Calculated properties

compound & space group & method & formation energy [eV/atom] \\
\hline
Ca2InBi6 & C2/m & r²SCAN+rVV10 & -0.33 \\
Sc$_{3}$NiN & No. 63 & r2SCAN & -0.99 \\
Sc$_{3}$Zr$_{3}$RhTe$_{2}$ & No. 189 & r2SCAN & -0.77 \\
KCuCrCl$_{6}$ & No. 5 & r²SCAN+U+rVV10 & -1.36 \\
SrRhIrSn$_{2}$ & No. 129 & r2SCAN & -0.62 \\
La$_{2}$Ag$_{4}$InSn$_{3}$ & No. 115 & r2SCAN & -0.47 \\
C24H28F10N2O6 & P-1 & r²SCAN+rVV10 & -0.49 \\
KLiPbS$_{2}$ & No. 12 & r²SCAN+rVV10 & -1.11 \\
RbCeAuTe$_{3}$ & No. 63 & r²SCAN+rVV10 & -1.13 \\
NiRuZnGa & No. 47 & r2SCAN & -0.30 \\
Ce$_{2}$Ru$_{2}$Sn & No. 65 & r2SCAN & -0.56 \\
Nb$_{2}$Ni$_{9}$Zn & No. 123 & r2SCAN & -0.23 \\
Fr$_{2}$Tl$_{2}$Pb & No. 15 & r2SCAN & -0.20 \\
Cs4InBr6 & P4/mnc & r²SCAN+rVV10 & -1.70 \\
La$_{8}$MgCo$_{2}$ & No. 12 & r2SCAN & 0.02 \\
HfZr$_{12}$Al$_{3}$ & No. 123 & r2SCAN & -0.20 \\
Y$_{3}$Ga$_{2}$Al & No. 62 & r2SCAN & -0.62 \\
YScCSe & No. 164 & r2SCAN & -1.36 \\
Ba$_{2}$PbB$_{6}$O$_{12}$ & No. 167 & r2SCAN & -2.68 \\
In$_{2}$S & No. 166 & r²SCAN+rVV10 & -0.39 \\
C$_{16}$H$_{14}$N$_{2}$O$_{2}$ & No. 2 & r²SCAN+rVV10 & -0.10 \\
Rb$_{2}$Pb$_{3}$Br$_{8}$ & No. 12 & r²SCAN+rVV10 & -1.32 \\
orthorhombic WMnO3F2 & #63 & r²SCAN+U & -2.52 \\
WO(Se2O5)(SeO3) & Cc & r²SCAN+rVV10 & -1.18 \\